{"formula": "HfZrTi2O8", "sg": "#119", "case": "Zr_Ti[0] (site 2 of 2), 36-atom host supercell, chemical potentials taken from the elemental phases", "xc": "DFT (PBEsol)", "remark": "doubtful: it includes the strain energy of another functional's geometry", "defect formation energy [eV]": 0.17}
{"formula": "NbW3S5Se3", "sg": "#8", "case": "Se_S[0] (site 2 of 5), 24-atom host supercell, chemical potentials taken from the elemental phases", "xc": "PBE+D3(BJ)", "defect formation energy [eV]": 0.60}
{"formula": "MgAl2", "sg": "I4/mmm", "case": "neutral Al vacancy, 27-atom cell, Mg-rich", "xc": "DFT (PBEsol)", "remark": "doubtful: it includes the strain energy of another functional's geometry", "defect formation energy [eV]": 0.83}
{"formula": "orthorhombic copper(II) telluride", "case": "Vac_Cu[0], supercell size: 32 atoms, chemical potential limit: Te-rich", "xc": "r²SCAN+D3(BJ)-ATM", "remark": "doubtful: it includes the strain energy of another functional's geometry", "defect formation energy [eV]": 0.21}
{"formula": "Ge3Si3N8", "sg": "#143", "case": "H_i[0], 28-atom host supercell, chemical potentials taken from the elemental phases", "xc": "DFT (PBEsol)", "defect formation energy [eV]": 2.21}
{"formula": "Hf3ZrO8", "sg": "I-42m", "case": "neutral O interstitial, 24-atom cell, from the pure elements", "xc": "MS2", "remark": "doubtful: it includes the strain energy of another functional's geometry", "defect formation energy [eV]": 2.04}
{"formula": "GeSi2N4", "sg": "#6", "case": "Vac_Ge[0] (site 1 of 2), 28-atom host supercell, chemical potentials taken from the elemental phases", "xc": "DFT (PBE)", "remark": "doubtful: it includes the strain energy of another functional's geometry", "defect formation energy [eV]": 8.32}
{"formula": "Sc3Zn2InO8", "sg": "Cm", "case": "neutral Zn vacancy (site 1 of 2), 28-atom cell, from the pure elements", "xc": "DFT (PBE)", "remark": "doubtful: it includes the strain energy of another functional's geometry", "defect formation energy [eV]": 5.96}
{"formula": "MgZnSiO4", "sg": "#74", "case": "Si_Zn[0], 28-atom host supercell, chemical potentials taken from the elemental phases", "xc": "DFT (PBE)", "defect formation energy [eV]": 1.08}
{"formula": "Ge2Si", "sg": "#156", "case": "Vac_Si[0] (site 4 of 4), supercell size: 36 atoms, chemical potential limit: Si-rich", "xc": "DFT (PBEsol)", "remark": "doubtful", "defect formation energy [eV]": 2.07}
{"formula": "HfZrTi2Se8", "sg": "#6", "case": "Hf_Ti[0] (site 2 of 2), 24-atom host supercell, chemical potentials taken from the elemental phases", "xc": "DFT (PBEsol)", "remark": "doubtful: it includes the strain energy of another functional's geometry", "defect formation energy [eV]": -0.90}
{"formula": "GeSi4", "sg": "#8", "case": "Ge_i[0], supercell size: 30 atoms, chemical potential limit: Si-rich", "xc": "BLYP", "remark": "doubtful: it includes the strain energy of another functional's geometry", "defect formation energy [eV]": 4.44}
{"formula": "Ga2TeSe", "sg": "#8", "case": "Vac_Te[0] (site 2 of 3), 36-atom host supercell, chemical potentials taken from the elemental phases", "xc": "PBE+D3(BJ)", "defect formation energy [eV]": 2.28}
{"formula": "SnSi5", "sg": "I-4m2", "case": "neutral F interstitial, 30-atom cell, Si-rich", "xc": "MS2", "remark": "doubtful: it includes the strain energy of another functional's geometry", "defect formation energy [eV]": -1.42}
{"formula": "Ge3Si5", "sg": "#38", "case": "Vac_Si[0] (next to 2 Ge and 2 Si), supercell size: 32 atoms, chemical potential limit: Ge-rich", "xc": "PET-MAD-S 1.6 (machine-learned potential)", "defect formation energy [eV]": 3.46}
{"formula": "Sb3As", "sg": "#166", "case": "Vac_Sb[0], biaxially strained by +1.5% in the (0001) plane, supercell of 32 atoms, arsenic-rich", "xc": "PET-MAD-S 1.6 (machine-learned potential)", "defect formation energy [eV]": 1.35}
{"formula": "Mg2GeSiN4", "sg": "#7", "case": "Vac_N[0] (site 4 of 4), 32-atom host supercell, chemical potentials taken from the elemental phases", "xc": "DFT (PBE)", "defect formation energy [eV]": 3.86}
{"formula": "Sn3PbSe4", "sg": "#221", "case": "Se_Pb[0], 32-atom host supercell, chemical potentials taken from the elemental phases", "xc": "PET-OMat-S (machine-learned potential)", "defect formation energy [eV]": 2.34}
{"formula": "InGaAl2O6", "sg": "#146", "case": "Ga_i[0], 40-atom host supercell, chemical potentials taken from the elemental phases", "xc": "PW91", "remark": "doubtful: it includes the strain energy of another functional's geometry", "defect formation energy [eV]": 6.62}
{"formula": "SnGe4SiN8", "sg": "#12", "case": "Sn_Ge[0] (4-fold site), 28-atom host supercell, chemical potentials taken from the elemental phases", "xc": "DFT (PBEsol)", "defect formation energy [eV]": 0.73}
{"formula": "lanthanum yttrium oxide (LaYO3)", "sg": "#156", "case": "Vac_O[0] (12-fold site), 30-atom host supercell, chemical potentials taken from the elemental phases", "xc": "SevenNet-l3i5 (machine-learned potential)", "defect formation energy [eV]": 6.55}
{"formula": "HfZr3O8", "sg": "#38", "case": "Vac_O[0] (site 2 of 6), 24-atom host supercell, chemical potentials taken from the elemental phases", "xc": "DFT (PBE)", "remark": "doubtful: it includes the strain energy of another functional's geometry", "defect formation energy [eV]": 5.77}
{"formula": "Si5C3Ge2", "sg": "#5", "case": "Vac_Si[0] (site 2 of 3), 30-atom host supercell, chemical potentials taken from the elemental phases", "xc": "DFT-LDA", "remark": "doubtful: it includes the strain energy of another functional's geometry", "defect formation energy [eV]": 4.05}
{"formula": "TaW2Si6", "sg": "#12", "case": "Vac_W[0], 27-atom host supercell, chemical potentials taken from the elemental phases", "xc": "DFT (PBEsol)", "defect formation energy [eV]": 3.67}
{"formula": "Mo2Ta2S7Se", "sg": "P3m1", "case": "neutral Mo vacancy (site 2 of 2), 36-atom cell, from the pure elements", "xc": "PBE+D3(BJ)", "defect formation energy [eV]": 6.21}
{"formula": "CuGaAl", "sg": "#216", "case": "Vac_Cu[0], 24-atom host supercell, chemical potentials taken from the elemental phases", "xc": "r2SCAN meta-GGA", "defect formation energy [eV]": 1.27}
{"formula": "Mg2AsI", "sg": "#156", "case": "Mg_i[0], 36-atom host supercell, chemical potentials taken from the elemental phases", "xc": "MACE-MPA-0+D3(BJ) (machine-learned potential)", "defect formation energy [eV]": 1.03}
{"formula": "GaSe", "case": "neutral Ga vacancy in a sheet, 36-atom cell, Se-rich", "xc": "DFT (PBEsol)", "defect formation energy [eV]": 1.65}
{"formula": "ThAu", "sg": "#63", "case": "H_i[0], biaxially strained by +1.5% in the (001) plane, supercell of 24 atoms, gold-rich", "xc": "optB88-vdW", "remark": "doubtful: it includes the strain energy of another functional's geometry", "defect formation energy [eV]": -0.81}
{"formula": "Cu4In3GaO8", "sg": "#164", "case": "Vac_Cu[0] (site 2 of 2), 48-atom host supercell, chemical potentials taken from the elemental phases", "xc": "PET-OMat-S (machine-learned potential)", "defect formation energy [eV]": 0.96}
{"formula": "InGaAsSb", "sg": "#25", "case": "Sb_As[0], 32-atom host supercell, chemical potentials taken from the elemental phases", "xc": "DFT-LDA", "remark": "doubtful: it includes the strain energy of another functional's geometry", "defect formation energy [eV]": 0.11}
{"formula": "Co2Al5", "sg": "P63/mmc", "case": "neutral Co vacancy (12-fold site), 28-atom cell, Al-rich", "xc": "AM05", "remark": "doubtful: it includes the strain energy of another functional's geometry", "defect formation energy [eV]": 0.83}